A tin–copper defect pair (Sn<sub>Hf</sub>–Cu<sub>i</sub>) in monoclinic HfO<sub>2</sub> (charge state +1) was studied in r2SCAN meta-GGA, where its Bader charge of O (mean over 2 atoms 3.1 Å from the defect's centre) equals -1.32 e, its Bader charge of Hf (one atom 3.1 Å from the defect's centre) equals 2.65 e, its Bader charge of Hf (one atom 3.3 Å from the defect's centre) equals 2.62 e, its Bader charge of O (one atom 3.4 Å from the defect's centre) equals -1.37 e and its Bader charge of Hf (one atom 3.7 Å from the defect's centre) equals 2.62 e.
The etch step (*O)3SiF + H2O(g) → (*O)2SiF(OH) + *OH (H2O breaking the Si-O back bond; biaxially strained by -4%) on hydroxylated (101) face of α-cristobalite (SiO<sub>2</sub>) bearing 4.9 Q³ silanols per nm² (supercell cross-section 1.50 nm²) was studied in r²SCAN+rVV10 (remark: charges from the smooth valence density), where its Bader charge of the reacting Si atom at the transition state equals 3.26 e and its Bader charge of the reacting H atom at the transition state equals 0.65 e.